Computed values

gallium nitride, nearest-neighbor Li_{Ga}–Si_{Ga} pair, charge 0, Cs symmetry, local vibrational mode: the 5th highest of 11, mostly of atoms other than the defect's Si and Li, in a phonon gap by DFT (r2SCAN) (remark: its lab check passed, but had no case like this) -> harmonic frequency 486 1/cm, harmonic wavenumber for ²⁸Si → ³⁰Si isotopic substitution at the Si atom of the defect 485 1/cm, harmonic frequency with ⁶Li replacing ⁷Li at the defect's Li site 487 1/cm, harmonic LVM frequency for ¹⁵N instead of ¹⁴N at one nitrogen located 1.73 Å from the defect silicon 479 1/cm
clean (110) surface of molybdenum, loss peak (mostly the symmetric N-H stretch of NH2 bonded to two Mo) in the infrared difference spectrum (after less before, reacting groups only, field normal to the surface, 20 cm-1 line width) of the step NH2* → NH* + H* (earlier: NH2 is adsorbed alone), 1.1 nm² supercell by r2SCAN+rVV10 (remark: such values missed their lab check in r2SCAN+rVV10; the product may have lower forms) -> harmonic vibrational frequency 3409 1/cm